Calculated properties

## BaCoO2 (space group P4/nmm)
DFT (r2SCAN) results
remark: not the ground state
net magnetic moment: 0.8 μB/atom